GeBi4Te7 (space group P-3m1), mercury replacing bismuth (Hg_Bi) (site 1 of 2), 1 in 12
functional: LDA
calculated largest energy gap near the Fermi level: 0.541 eV
calculated E_LUMO − E_HOMO: 0.000 eV
experiment: undoped GeBi4Te7 (P-3m1): band gap = 0.22 eV (0 K)

GaAuZr (space group Pnma)
functional: r2SCAN
volume per atom: 18.0 Å³ per atom

Mn2WTa3, (101)-oriented film, about 12 Å thick ({310} on the underlying cubic axes), with Cr for the outermost Mn
functional: HSE06
remark: doubtful: the result may owe much to the strain of another method's geometry
work function φ: 4.10 eV

Ta3NbC2N2 (space group P3m1)
functional: r2SCAN
electronic density of states near the Fermi level (within about 0.4 eV): 0.541 states/eV per atom